First-principles data

Calculations on a (1 0 0)-oriented TiW₂NbO₈ surface [Cmm2, No. 35] (slab thickness = 10.1 Å) with r²SCAN+SOC yield a density of states within about 0.2 eV of the Fermi energy of 0.359 states/eV per atom.
With optB86b-vdW, we obtain for V2Ru [P-3m1] a density of states within about 0.2 eV of the Fermi energy of 0.766 states/eV per atom and a ⟨vF⟩ of 4.203 10⁵ m/s.
With HSE, we obtain for a (101̄0)-oriented Pd₆AlSn₂ surface [P6̄2m, No. 189] (slab thickness = 18.2 Å) a density of states within about 0.2 eV of the Fermi energy of 0.248 states/eV per atom.
Calculations on a (101̄0)-oriented Co₅Al surface [P6̄2m, No. 189] (slab thickness = 7.4 Å) with r²SCAN yield a density of states within about 0.2 eV of the Fermi energy of 0.786 states/eV per atom, a spin polarization ratio near the Fermi energy of -62.77 % and a highest spin moment of any atom of 1.953 μB.
With HSE, we obtain for a (1 0 0)-oriented TiPtNiZn surface [I4̄m2, No. 119] (slab thickness = 7.6 Å) a density of states within about 0.2 eV of the Fermi energy of 0.504 states/eV per atom.
Calculations on the (100) surface of Zr2AuGe2 [P4/mbm] (3.4 Å film) with HSE yield a density of states within about 0.2 eV of the Fermi energy of 0.594 states/eV per atom.
Calculations on a (1 0 1)-oriented Ti₂Cr surface [I4/mmm, No. 139] (slab thickness = 11.6 Å) with HSE yield a density of states within about 0.2 eV of the Fermi energy of 0.879 states/eV per atom.
With GGA-PBEsol, we obtain for a (101̄0)-oriented Ni₂AuIn surface [P6mm, No. 183] (slab thickness = 10.2 Å) a density of states within about 0.2 eV of the Fermi energy of 0.718 states/eV per atom.
Calculations on SrMgAu₂Ge₂ [P3̄m1, No. 164] with r²SCAN+SOC yield a density of states within about 0.2 eV of the Fermi energy of 0.334 states/eV per atom.
Calculations on a (1 1 0)-oriented Ir₄Co surface [I4/m, No. 87] (slab thickness = 4.2 Å) with HSE12s yield a density of states within about 0.2 eV of the Fermi energy of 0.570 states/eV per atom, a spin polarization ratio near the Fermi energy of -4.33 % and a highest spin moment of any atom of 2.601 μB.
With GGA-PBEsol, we obtain for the (10-10) surface of Nb2C [P-3m1] (8.1 Å film) a density of states within about 0.2 eV of the Fermi energy of 0.882 states/eV per atom.
Calculations on La2AsBi [R-3m] with r²SCAN+SOC yield a density of states within about 0.2 eV of the Fermi energy of 0.142 states/eV per atom.
With HSE, we obtain for the (101) surface of TiRu5Si4 [P4/mmm] (8.6 Å film) a density of states within about 0.2 eV of the Fermi energy of 0.315 states/eV per atom.
Calculations on a (1 0 1)-oriented Ir₃Ga₂Al surface [P4/mmm, No. 123] (slab thickness = 8.6 Å) with HSE yield a density of states within about 0.2 eV of the Fermi energy of 0.172 states/eV per atom.
Calculations on the (100) surface of La3Cu [Pnma] (10.5 Å film) with r²SCAN+SOC yield a density of states within about 0.2 eV of the Fermi energy of 1.256 states/eV per atom.
With r²SCAN+SOC, we obtain for a (0 0 1)-oriented Ti₂Ta₂C₃ surface [C2/m, No. 12] (slab thickness = 10.4 Å) a density of states within about 0.2 eV of the Fermi energy of 0.460 states/eV per atom.